Computed values

## ZnSnTe5 (I-4), gap: own, wavelength: 589, thickness: 500
r²SCAN+rVV10 results
theoretical blueshift of the optical absorption onset from the electronic band gap: 0.11 eV
theoretical Kane energy at the minimum direct band gap: 0.77 eV
variation of the optical absorption onset with polarisation: 0.35 eV
abs. coeff. (589 nm): 38.76 per μm
theoretical maximum solar cell efficiency for a film 500 nm thick: 27.5 %

## Ni3CdH (Pm-3m)
DFT-r2SCAN results
largest atom-resolved magnetic moment: 0.29 μ_B
magnetic polarization J: 0.17 T
absolute spin polarisation at the Fermi level: 77 %
energy of the lowest non-ferromagnetic order relative to the ferromagnetic state: 11 meV per magnetic atom